Compound; Case; Method; Remark; Total spin population on the As atoms [electrons]; Total spin population on the Ga atoms [electrons]; Total spin population on the H atoms [electrons]; Total spin population on the Mg atoms [electrons]
GaAs (gallium arsenide); complex of interstitial hydrogen and gallium-site magnesium, charge -1, spin 1/2, about Cs symmetry; hybrid DFT (HSE06); "this charge is never the stable one; not fully relaxed"; 0.36; 0.38; 0.23; 0.03